r2SCAN predicts that Sn₂Zn₂Sr₃ [Immm] has a C44 of 19.8 GPa, a C55 of 22.2 GPa and a C66 of 28.6 GPa.
r2SCAN predicts that Al₂MgCa₂Si₃O₁₂ [P1̄] has a C11 of 237 GPa, a C12 of 71.3 GPa, a C13 of 74.2 GPa, a C22 of 250 GPa, a C23 of 77.5 GPa and a C33 of 285 GPa.